Simulation summary

PBEsol+DMFT run on CoS2Cl2 [C2/m] finished: calculated band gap = 0.44 eV
BEEF-vdW run on yttrium orthoaluminate (YAlO3) [Pnma, no. 62], (001) surface plane, slab thickness = 10.3 Å finished: calculated band gap = 3.47 eV
HSE06 run on Ta-Al compound Ta3Al2 [P4/mbm, no. 127], (100) surface plane, slab thickness = 13.8 Å finished: calculated band gap = 0.00 eV
HSE06 run on vanadium molybdenum silicide VMoSi [P-62m, no. 189], (10-10) surface plane, slab thickness = 17.2 Å finished: calculated band gap = 0.00 eV